- reaction Co(acac)2(g) + 2 SiH3N(CH3)2(g) → CoSi2(s) + 6/5 CH2CCCCH2(g) + 2 CH3NCH2(g) + 4 CO(g) + 43/5 H2(g), acac: acetylacetonate: r2SCAN+rVV10//rev-vdW-DF2 (remark: this method missed its lab check, putting depositions too far uphill) reaction energy without zero-point or thermal corrections 13.71 eV, Δ_rG at 200 °C, p_i = 1 bar for every gas 3.43 eV, Δ_rG at 300 °C, p_i = 1 bar for every gas 1.67 eV, Δ_rG at 400 °C, p_i = 1 bar for every gas -0.11 eV
- cubic Y2O3, Y monovacancy neighboring a N dopant on an O site (V(Y)–N(O)), charge -1, spin 1/2, on the Y site with 6 O at a mean 2.28 Å, about C1 symmetry, nucleus: Y with 6 O at 2.24 to 2.33 Å, 5.0 Å from the atom with the most spin: DD-PBE0 on HSE06 geometries (remark: this charge is never the stable one) local spin population from Voronoi analysis 0.001 electrons
- h-BN (No. 194), O dopant on a N site neighboring a Mg dopant on a B site (O(N)–Mg(B)), at the measured lattice, charge +1, spin 1/2, about Cs symmetry, nucleus: O with 2 B at 1.41 Å and 1 Mg at 1.95 Å, part of the defect, 2.78 Å from the atom with the most spin: r2SCAN on HSE06 geometries C_Q(¹⁷O) -5.33 MHz, local spin population from Voronoi analysis 0.000 electrons
- amorphous SiO2 surface with 4.1 OH groups per nm², band of the antisymmetric C-H stretch of CH2 bonded to C and N (one mode per cell) at the reacting site after the step O-H* + (O)2Hf(NEtMe)2* → (O)3Hf(NEtMe)* + HNEtMe (earlier: Hf(NEtMe)4 binds at O-H and loses NEtMe as HNEtMe, then the grafted group loses NEtMe as HNEtMe to another O-H), in-plane cell area of 1.5 nm²: r2SCAN+rVV10 (remark: not checked against measurements; one small patch, and a learned potential made the glass; the product may have lower forms) absolute IR intensity A per cell (E-field perpendicular to the surface) 12 km/mol
- transition state of the gas-phase silylation Hf(N(CH3)2)3Cp + Si2H6 → Hf(N(CH3)2)2(SiH3)Cp + SiH3N(CH3)2, on the singlet potential energy surface: ωB97X-D3(BJ) r(Hf–N) for the bond being broken 2.38 Å, bond order (Mayer) of the Hf–N bond undergoing cleavage 0.37, Si···Si distance (breaking bond) 2.56 Å, Mayer bond order of the breaking Si-Si bond 0.63, incipient Hf–Si bond distance 2.95 Å, Mayer bond order between the bond-forming Hf and Si atoms 0.44
- a parallel bilayer of Sb2Te3 in AbCaB CaBcA stacking, sites lettered from the bottom, anions in capitals: optB86b-vdW (remark: not checked against measurements; sensitive to the choice of valence shells) vdW gap d_vdW (atomic plane to atomic plane) 2.755 Å
- monoclinic HfO2, native O interstitial neighboring a H interstitial (O(i)–H(i)), spin-polarized, total moment 1 μB at charge state +2 and 0 μB at charge state +1, not the lowest-energy structure but a metastable one at charge state +2: DD-r2SCAN (remark: the pair isn't bound at some charges; one charge is only metastable; such values missed their lab check) PL band width W(0 K) for electron capture by the +2 state 0.54 eV
- first intermediate in the aqueous cleavage of the Ge-O bond of Ge(OH)F2-OSiH3 (a cluster model of SiGe's oxide) by H2O2 (keeping its O-O bond), 3 further explicit waters, etchant at 1 mol/L, associative path; at this point: adduct: B3LYP-D4/C-PCM Ge–O distance to the leaving group 1.781 Å
- amorphous InGaZnO_x (In/Ga/Zn molar ratio 1/3/2), O atom (bonded to 1 In and 2 Ga; 3.94 Å from the defect) at interstitial H (charge +1; as a hydroxyl; nearest metals Ga at 2.5 Å, Ga at 2.5 Å, Ga at 3.3 Å, Zn at 3.4 Å and Ga at 3.5 Å): LAK on r2SCAN geometries (remark: such values missed their lab check; a learned potential made the glass) ¹⁷O NMR quadrupolar coupling parameter C_Q 3.94 MHz
- β-Si3N4(0001) covered with NH2 (6.0 nm⁻²) and NH (6.0 nm⁻²), band of the N-H stretch of weakly hydrogen-bonded NH bonded to Ru and Si (one mode per cell) at the reacting site after the step N-H* + Ru(EtCp)(dmpd) → N-Ru(EtCp)* + Hdmpd (dmpd = 2,4-dimethylpentadienyl), in-plane cell area of 1.5 nm²: r2SCAN+rVV10 (remark: such values missed their lab check in r2SCAN+rVV10; the product may have lower forms) harmonic frequency ω 3527 cm^-1, harmonic frequency of the deuterated isotopologue (D replacing H) 2581 cm^-1
- a regular Si atom (as a self-trapping site) near the interface of SiO2 on Si3N4, 0.8 Å into the amorphous SiO2 from interface 2, at a site bonded to 1 N + 3 O: HISS (remark: one site in one model; shallow levels aren't counted) thermodynamically stable charge state for all Fermi levels in the gap of amorphous Si3N4 0.00 e
- hexagonal GeO2, Hf dopant on a Ge site neighboring a F dopant on an O site (Hf(Ge)–F(O)), charge 0, spin 1/2, about C1 symmetry, nucleus: Hf with 3 O at 1.90 to 1.93 Å and 1 F at 1.97 Å, part of the defect, 3.17 Å from the atom with the most spin: PBEsol on HSE06 geometries (remark: this charge is never the stable one) local spin population from Voronoi analysis 0.047 electrons